Ta3HfC4 (No. 221) / DFT (PBEsol) (remark: doubtful) / energy of mixing from TaC and HfC in the Fm-3m structure: -24.58 meV/atom